{"compound": "monoclinic LiGe2P3", "space_group": "Cm, monoclinic", "method": "PBEsol+D3(BJ)", "N(E) within ~0.4 eV of EF [states/eV per atom]": 0.198}
{"compound": "tetragonal Ag-In compound AgIn4", "space_group": "I4_1/a, tetragonal", "method": "GGA-PBEsol", "theoretical density [g/cc]": 7.867, "average nearest-neighbor distance [Å]": 2.858, "cell parameter a [Å]": 6.162, "⟨dNN⟩ (Ag site, 8-fold coordination) [Å]": 2.859}
{"compound": "Mg2SiO4", "space_group": "P-3m1", "system": "-2.4% biaxial strain in the (0001) plane, other dimensions held", "method": "GGA-PBEsol", "remark": "doubtful: two programs disagree under PBEsol", "strain energy [meV/atom]": 11.06}
{"compound": "orthorhombic titanium tantalum molybdenum germanide (Ti2TaMoGe2)", "space_group": "Pmc2_1, orthorhombic", "method": "OFR2", "N(E) within ~0.4 eV of EF [states/eV per atom]": 0.385}
{"compound": "andalusite (Al2SiO5)", "method": "mBEEF", "E_onset (α = 10 μm⁻¹) [eV]": 8.105, "589 nm reflectivity [%]": 5.444, "n(589 nm)": 1.609, "absorption index k at 589 nm": 0.000, "n(193 nm)": 1.782, "absorption index k at 193 nm": 0.026, "experiment": "refractive index 1.64 (andalusite, at 589 nm, single value)"}
{"compound": "rhombohedral magnesium beryllium zinc sulfide (MgBe2Zn2S5)", "space_group": "R3m, rhombohedral", "system": "under biaxial strain of -3% in the (10-10) plane", "method": "GAM", "orientationally averaged effective hole mass (harmonic average) [m0]": 0.639, "strain energy [meV/atom]": 15.69, "mean in-plane normal stress in the tension-positive convention [GPa]": -4.480}
{"compound": "monoclinic Tl4AsP3S8Se8", "space_group": "C2, monoclinic", "system": "lattice parameters set to In4AsP3S8Se8 values", "method": "HSE", "theoretical Eg (direct) [eV]": 1.781}
{"compound": "Ir3Zn4", "space_group": "R-3m", "method": "GGA-PBEsol", "theoretical density [g/cc]": 13.59, "average nearest-neighbor distance [Å]": 2.502, "cell parameter a [Å]": 4.226, "cell parameter along the c axis [Å]": 19.86, "mean first-shell distance ⟨R⟩ for the Zn site [Å]": 2.775}
{"compound": "orthorhombic Hf2SnGeO8", "space_group": "Cmmm, orthorhombic", "method": "DD-RSH-CAM", "theoretical band-gap energy [eV]": 4.94}
{"compound": "NiIn4", "space_group": "I4/mmm", "method": "PET-OMat-S (machine-learned potential)", "mean atomic volume [A^3/atom]": 22.8}
{"compound": "monoclinic niobium ditelluride", "space_group": "C2/m, monoclinic", "system": "under uniaxial strain of +2.25% in the [010] direction", "method": "r²SCAN", "maximum distance from Nb to its first-shell neighbors [Å]": 2.929, "mean transverse normal strain [%]": -0.648}
{"compound": "tetragonal sodium zinc tin selenide (Na2ZnSnSe4)", "space_group": "I-42m, tetragonal", "system": "I-42m atomic arrangement with 100% mixed pairs", "method": "HSE", "cell parameter a [Å]": 7.706, "cell parameter along the c axis [Å]": 6.596, "theoretical density [g/cc]": 4.629, "average nearest-neighbor distance [Å]": 2.710}
{"compound": "monoclinic barium strontium tungsten oxide (Ba2SrWO6)", "space_group": "C2/m, monoclinic", "system": "under biaxial strain of +2.25% in the (010) plane", "method": "HSE", "maximum distance from O to its first-shell neighbors [Å]": 1.942, "εzz (z normal to the (010) plane) [%]": -1.858}
{"compound": "Hf3GeSn2", "space_group": "P3m1", "method": "HSE", "theoretical band-gap energy [eV]": 0.00}
{"compound": "CaAgBi2", "space_group": "P4/nmm", "method": "DFT-LDA", "lowest q = 0 optical phonon frequency ν_opt (minus sign if imaginary) [cm^-1]": 29.28}
{"compound": "trigonal scandium sulfide (Sc2S)", "space_group": "P-3m1, trigonal", "method": "r2SCAN+rVV10", "formation energy per atom [eV/atom]": -1.42}
{"compound": "rhombohedral sodium aluminum sulfide (NaAlS2)", "space_group": "R-3m, rhombohedral", "method": "GGA-PBEsol", "formation energy per atom [eV/atom]": -0.98}
{"compound": "chalcopyrite silver aluminium sulfide", "method": "vdW-DF2", "orientationally averaged effective hole mass (harmonic average) [m0]": 1.378}
{"compound": "hexagonal LaSH", "space_group": "P-6m2, hexagonal", "system": "external pressure of 9 GPa", "method": "HSE", "(V − V0)/V0 [%]": -8.596}
{"compound": "tetragonal Ag-In-Sn compound Ag12In3Sn", "space_group": "P4/mmm, tetragonal", "method": "HSEsol", "mean atomic volume [A^3/atom]": 17.9}
{"compound": "rhombohedral Ge4STe3", "space_group": "R3m, rhombohedral", "method": "r²SCAN", "electron band mass [m0]": 0.27}
{"compound": "monoclinic HfSnS3Se", "space_group": "Cm, monoclinic", "system": "under uniaxial strain of -0.8% in the [010] direction", "method": "r2SCAN+D3(BJ)", "mean atomic volume [A^3/atom]": 23.6}
{"compound": "tetragonal Mg4CoSTe4", "space_group": "I-4, tetragonal", "method": "PET-OMat-S (machine-learned potential)", "remark": "without LO-TO splitting", "highest Γ-point phonon frequency [cm^-1]": 304}
{"compound": "rhombohedral Fe-In compound Fe3In2", "space_group": "R-3m, rhombohedral", "method": "MACE-MPA-0 (machine-learned potential)", "formation energy per atom [eV/atom]": 0.11}